Within r²SCAN, Rh3Cu in I4/mmm is found to have a ρ_calc of 11.67 g cm⁻³, a formation energy ΔEcp relative to the most competing phases of 30 meV atom⁻¹, a cohesive energy of 5.02 eV/atom and a D(EF) of 1.13 per eV per atom. The (010) surface plane of S1 Te1 Zn2 in No. 8 was studied in r²SCAN, where its E_vac − E_VBM equals 5.8 eV.